Pt2SSe2Te [P3m1], P substituting for S, 1 in 4; PET-OMat-S (machine-learned potential) (remark: doubtful: it includes the strain energy of another functional's geometry); substitutional energy: 0.08 eV
RuNiSi4 [P4/mmm, tetragonal], Ir substituting for Ru, 1 in 4; DFT (PBE); substitutional energy: -0.66 eV